Within r²SCAN-D4//ωB97X-D3(BJ), the gas-phase dissociative electron attachment e⁻ + SnH3(iPr) → SnH2(iPr) + H⁻ (remark: not checked against measurements) is found to have an Eth (thermochemical, 0 K) of 2.40 eV.
Within RPBE, a V_Rh center in RhSi (Pnma) (remark: the same calculation in r2SCAN missed its lab check on diffusion in compounds) is found to have an E_f,eff (300 °C, stoichiometric composition) of 1.96 eV.
Within rev-vdW-DF2 on r²SCAN+rVV10 geometries, the reaction Si-O + H2O → Si-OH + H-O of one molecule with one Si-O bond in porous organosilicate glass (SiCOH) with a CH3:Si ratio of 2:3 (Si27C18O45H54 model) (at a typical Si–O–Si linkage of 133°, breaking bond 1.63 Å, target Si bonded to 3 O and 1 C, leaving O to 2 Si) (remark: not checked against measurements; the glass is a bond-switching model) is found to have an energy of the pre-reaction complex relative to the gas-phase molecule and the bare glass of -0.28 eV.
Within transition-state theory on r²SCAN+rVV10 with rev-vdW-DF2's prefactor, a single Ag adatom on bare θ-TaN(0001), ending in Ta (remark: this method missed its lab check on barriers; the slab's magnetism may be an artefact; only a scale, as the barrier is under 3 kT) is found to have a per-path rate constant for hopping in the lowest-barrier direction at 400 °C of 1e+11 s⁻¹.
the gas-phase reaction Ga(NEtMe)3 → Ga(NHMe)(NEtMe)2 + C2H4 was studied in transition-state theory on CCSD(T)//PBE0-D3(BJ) (remark: not checked against measurements), where its log10 of the high-pressure-limit rate constant in s⁻¹ at 200 °C equals -16.5, its log10 of the high-pressure-limit rate constant in s⁻¹ at 300 °C equals -11.3 and its log10 of the high-pressure-limit rate constant in s⁻¹ at 400 °C equals -7.6.
Within HSE06 on r²SCAN geometries, an O atom (bonded to 1 In, 1 Ga and 2 Zn; 2.62 Å from the defect) at an O vacancy holding one H (charge -1; as H on metal; the missing O was bonded to 1 In, 1 Ga and 2 Zn; nearest metals Zn at 1.7 Å, Ga at 2.0 Å, Zn at 2.3 Å, In at 2.5 Å and Zn at 3.2 Å) in amorphous InGaZnO4 of low density (4.75 g/cm³) (remark: such values missed their lab check; a learned potential made the glass; it may ionize in a larger cell; metals trap two of the electrons, and in HSE06 such forms are almost never as stable as charge +1) is found to have a NQCC C_Q for ¹⁷O of 2.92 MHz.
solid Ru(C5H4SiMe3)2 (C5H4SiMe3 has SMILES C[Si](C)(C)c1cc[cH-]c1) (molecular crystal, P21/c symmetry, primitive-cell Z = 2, hypothetical structure with the Fe analogue as template) was studied in rev-vdW-DF2, where its Ru-C bond length (avg.) equals 2.192 angstrom, its closest intermolecular H···H contact equals 2.24 angstrom, its nearest C–H distance between neighboring molecules equals 2.87 angstrom and its closest intermolecular C···C contact equals 3.59 angstrom.
H interstitial in amorphous Ga-Zn-O (Ga:Zn = 2:1) (charge -1, hydroxyl O bonded to Ga at 1.89 Å and Zn at 2.09 and 2.45 Å, next O at 1.65 Å from H) was studied in DFT (r2SCAN) (remark: a learned potential made the glass; this method's wavenumbers just missed their lab check), where its O-H stretching frequency in the harmonic approximation equals 3177 cm^-1, its O–H bond length equals 0.990 angstrom and its net Bader charge of H equals 0.59 e.
The reaction Si-O + HF → Si-F + H-O of one molecule with one Si-O bond in low-density amorphous SiO2 (typical-bond average, N = 3) was studied in PBE0-D3(BJ) on r²SCAN+rVV10 geometries (remark: the same calculation in r2SCAN+rVV10 missed its lab check on reaction energies; the glass is a bond-switching model; at some sites the attacked bond doesn't fully break), where its ΔEr with respect to the isolated gas molecule and the empty glass host (exothermic if < 0) equals 0.48 eV.
Within PBEsol on r²SCAN geometries, Cl on O's site (1.6 Å into the orthorhombic Hf0.5Zr0.5O2 from the electrode's outer plane that the polarization points away from; nearest its centre are Cl at 0.0 Å, Ti at 2.4 Å and Ti at 2.5 Å) in a stack of TiN(111)/orthorhombic Hf0.5Zr0.5O2/TiN(111) stack with 5.6 additional O atoms per nm² (remark: atoms' shifts narrowly missed their lab check; one small model of the interface; the oxide has a head-to-head domain wall) is found to have a defect-induced initial-state Ti 2p CLS of a single atom at 2.4 Å from the centre of the defect of -0.49 eV, a defect-induced initial-state Ti 2p CLS of a single atom at 2.5 Å from the centre of the defect of -0.29 eV, a defect-induced initial-state Zr 3d CLS of a single atom at 2.5 Å from the centre of the defect of 0.02 eV, a defect-induced initial-state Ti 2p CLS of a single atom at 2.6 Å from the centre of the defect of -0.28 eV, an initial-state contribution to the defect-induced O 1s binding-energy shift ΔEB of an individual atom 2.8 Å from the defect center (algebraically lower of 2 distinct shifts at that distance) of -0.07 eV and a defect-induced initial-state O 1s binding-energy shift for one atom 2.8 Å from the defect center (higher-valued of 2 site types at that distance) of 0.05 eV.
Within r²SCAN + T-matrix and Boltzmann transport, Ti on Si's site in beta-Si3N4 (P63/m) (neutral, 1e20 defects/cm³, averaged over directions) (remark: this method missed its lab check; this method makes the pure crystal's conductivity far too high) is found to have a lattice thermal conductivity κL at 200 K of 158 W/m·K, a lattice thermal conductivity κL at 400 K of 82.1 W/m·K and a lattice thermal conductivity κL at 600 K of 56.8 W/m·K.
A N_i center in Ir (Fm-3m) (P_NH3 = P_H2 = 1 bar, solid solution only, compounds not considered) was studied in r²SCAN+rVV10 on rescaled r²SCAN geometries (remark: the same calculation in r2SCAN missed its lab check on heats of solution), where its log₁₀ ceq (dissolved N atoms per host atom, T = 100 °C) equals -47.3, its log₁₀ ceq (dissolved N atoms per host atom, T = 400 °C) equals -25.7 and its log₁₀ ceq (dissolved N atoms per host atom, T = 800 °C) equals -15.5.
(Zn, Ta) co-doped anatase TiO2 (2 Zn_Ti + 4 Ta_Ti in 12 f.u.) (lowest in energy of the arrangements tried, relaxed to σij = 0, P-1 space group, indexed on the ideal anatase cell with a ≤ b) was studied in DFT-LDA (remark: the same calculation in r2SCAN+rVV10 missed its lab check), where its polar soft-mode frequency ωSM along a equals 243 cm^-1, its soft-mode frequency along the b axis equals 238 cm^-1, its soft TO mode frequency for E ∥ c equals 213 cm^-1, its fraction of the a-axis ionic permittivity due to the soft mode equals 0.46, its soft-mode share of the b-axis lattice permittivity equals 0.42 and its Δε_soft/ε_ion along c equals 0.12.
Within HSE06 on r²SCAN geometries, an O atom (bonded to 1 In, 1 Ga and 2 Zn; 3.54 Å from the defect) at interstitial H (charge -1; as H on metal; nearest metals Zn at 1.8 Å, In at 1.9 Å, Zn at 2.4 Å, In at 3.3 Å and Zn at 3.4 Å) in amorphous 2:1:2 indium-gallium-zinc oxide (remark: such values missed their lab check; a learned potential made the glass; usually not the lowest form at this charge) is found to have a NQCC C_Q for ¹⁷O of -2.11 MHz.
Within HSE06 on r²SCAN+rVV10 geometries, wurtzite AlN with 8.33% Ca and 8.33% Hf on the cation sublattice ((0001) film, biaxial strain ε = 0%, one quasi-random cation arrangement in an Al40Ca4Hf4N48 cell) (remark: this method missed its lab check) is found to have a calculated bandgap energy (counting any defect levels) of 3.70 eV.
Within r²SCAN-D4/SMD//B3LYP-D4 with 12 explicit outer waters, [Cr(H2O)6]³⁺ + NH3 ⇌ [Cr(NH3)(H2O)5]³⁺ + H2O in water (remark: the same calculation in ωB97M-V/SMD missed its lab check; the method's mean absolute error on like measurements is 1.9 log units) is found to have a log K for binding at 25 °C of 5.7.
the gas-phase reaction InMe2(SMe) → InMe2 + SMe was studied in a collision-limit estimate on ωB97M(2)//PBE0-D3(BJ) (remark: not checked against measurements), where its maximum possible log10 k∞ at 200 °C, k∞ in s⁻¹ equals -15.7, its maximum possible log10 k∞ at 300 °C, k∞ in s⁻¹ equals -9.7 and its maximum possible log10 k∞ at 400 °C, k∞ in s⁻¹ equals -5.5.
a free-standing (011) film of 8 cation layers cut from polar orthorhombic (Pca21) ZrO2 (polar axis c, with 1 × (F⁻ added on the positive face and O replaced by F on the negative face) per 38 Å² cell) was studied in r²SCAN on r²SCAN+rVV10 geometries (remark: not checked against measurements; rough, as the bare film leaves this phase), where its reaction energy ΔEr of the bare film with HF, releasing H2O, per pair of charges placed on the faces (negative if exothermic) equals -1.916 eV.
R3m InGaZnO4 with 25% of the Ga atoms replaced by Zr (3.1×10²¹ cm⁻³) (Ga and Zn on separate crystal planes, periodically arranged neutral dopants, cell fixed to the undoped r2SCAN one, spin-orbit interaction omitted) was studied in LAK on r²SCAN geometries (remark: not checked against measurements), where its free-electron density normalized to the dopant density (n/N_dop) equals 1.
Within rev-vdW-DF2//r²SCAN+rVV10, the etch reaction ZnF2(s) + 2 NH3(g) → ZnF2(NH3)2(g) of ZnF2 bulk (P42/mnm) (remark: only r2SCAN+rVV10 has a lab check's verdict) is found to have an overall reaction energy per atom removed of 0.62 eV.
an m-Hf0.5Zr0.5O2 (100) slab in vacuum (P21/c, 6 cation layers) (interleaved Hf and Zr planes, top and bottom surfaces each with 2 NH3 adsorbed per 27 Å² cell) was studied in LDA on r²SCAN+rVV10 geometries (remark: not checked against measurements), where its surface energy (mean of both faces, relative to the crystal and free NH3 at 0 K) equals 0.08 J/m^2, its excess energy over the bulk monoclinic (P21/c) polymorph and free NH3 molecules at 0 K equals 22.8 meV per cation and its total-energy change on adsorption per NH3 added to the pristine slab (negative if stabilizing) equals -1.574 eV.
A C atom (bonded to 3 H and C; one of 8 alike) of gaseous tetrakis(diethylamido)titanium (Ti(NEt2)4) (one molecule in free space) was studied in PBEsol ΔSCF on r²SCAN+rVV10 geometries, where its binding energy Eb of the carbon 1s level with respect to the vacuum level on a scale anchored to one measured peak equals 289.97 eV and its ΔBE(C 1s) vs. gas-phase CH4 (reference C bonded to 4 H) equals -0.87 eV.
Within transition-state theory on HSE06-D3(BJ)//r²SCAN+rVV10 with a CCSD(T) cluster correction, the reaction SiH2Cl2(g) → SiHCl2* + H* (dissociative adsorption) at the two atoms of one dimer (bare Si and bare Si) on Br/Si(001)-(2×1), Br-covered everywhere but the reaction site (lateral cell area of 2.36 nm²) (remark: r2SCAN+rVV10 missed its lab check on barriers) is found to have a log10 of the reaction rate per free site in s⁻¹ from the gas at 1 Torr and 400 °C of 1.7, a log10 of the reaction rate per free site in s⁻¹ from the gas at 1 Torr and 600 °C of 1.6, a log10 of the reaction rate per free site in s⁻¹ from the gas at 1 Torr and 800 °C of 1.5, a log10 of the reaction rate per free site in s⁻¹ from the gas at 1 Torr and 1000 °C of 1.5, a log10[k(400 °C)/s⁻¹], starting from the adsorbed state of 8.4 and a log10[k(600 °C)/s⁻¹], starting from the adsorbed state of 9.3.
Within r²SCAN-D4//ωB97X-D3(BJ), gaseous Mo(dmae) (name: (2-dimethylaminoethoxo)molybdenum) (remark: the quartet is spin-contaminated, so the true gap may differ much) is found to have a relative electronic energy of the quartet state (sextet = 0) of 0.78 eV.
the gas-phase reaction HiPr-amd → CH3CH(CH3)NHC(CH3)N + CH3CHCH3 (HiPr-amd: N,N'-diisopropylacetamidine) was studied in a collision-limit estimate on CCSD(T)//PBE0-D3(BJ) with Lindemann falloff (remark: not checked against measurements), where its log10 of the upper limit to the rate constant in s⁻¹ at 300 °C in 100 Pa of N2 equals -8.8.
Within rev-vdW-DF2, the reaction SiH3Cl* → SiH3* + Cl* on Si/Ti-terminated C54-TiSi2(131) (axes a < b < c) (remark: this method missed its lab check; it probably has a faster way to split) is found to have an ETS − EIS, with the adsorbed reactant as initial state of 0.21 eV and an ETS − E(gas-phase reactant) of -1.38 eV.
AlCl_ads + H_ads → Al_ads + HCl_ads on aluminum-terminated Al3Ta(110) was studied in RPBE//rev-vdW-DF2 (remark: probably too high; only an estimate, as no saddle converged), where its ETS − EIS, with the reactants adsorbed separately as the initial state equals 1.00 eV.
single W atom on freestanding 1H-WS2 monolayer with an S divacancy formed by removing the top and bottom S atoms of one column (saddle-point geometry for through-sheet diffusion) was studied in r²SCAN+rVV10, where its atom-to-midplane distance of the sheet equals 0.46 angstrom, its q_Bader(W) equals 0.18 e, its Hirshfeld magnetic moment of W equals 0.00 μ_B, its M_tot equals 0 μ_B, its shortest W-W distance equals 2.25 angstrom and its distance of closest approach between W and S atoms equals 2.62 angstrom.
the HCl···SiH(NH2)3 reactant complex on the gas-phase pathway to H2 + SiCl(NH2)3 (singlet; second reactant: a molecular model of a hydride on nitride; surface modeled: silicon nitride) was studied in ωB97M-V//ωB97X-D3(BJ) (remark: not checked against measurements), where its relative enthalpy at 298 K (vs. separated reactants) equals -29.7 kJ/mol.
Within r²SCAN-D4//ωB97X-D3(BJ), the gas-phase dissociation SnH(vinyl) → Sn(vinyl) + H (remark: not checked against measurements) is found to have a dissociation energy at 0 K of 2.55 eV.
Within PBEsol ΔSCF on r²SCAN+rVV10 geometries, an S atom (in F3S; bonded to 3 F, and to N of the surface) of reacted SF6 (split into F3S (on N) and 3 × F (on Al)) on bare AlN(10-10) (coverage 1.08 per nm²) (remark: its lab check passed, but had no case like this; other products may be lower; less sure, as electrons probably drifted into a level that the hole pulls down; functionals disagree widely) is found to have a binding energy Eb of the sulfur 2p3/2 level with respect to the vacuum level of the surface without adsorbates (calibrated to one measured line) of 176.07 eV.
an isolated system of one neutral argon atom and one neutral indium atom (lowest electronic state found, head-on collision, vs. center-of-mass energy) was studied in scalar-relativistic LDA (remark: not checked against measurements), where its distance of closest approach at 1 eV equals 2.285 angstrom, its distance of closest approach at 3 eV equals 2.014 angstrom, its distance of closest approach at 10 eV equals 1.696 angstrom, its distance of closest approach at 30 eV equals 1.404 angstrom, its distance of closest approach at 100 eV equals 1.083 angstrom and its distance of closest approach at 300 eV equals 0.821 angstrom.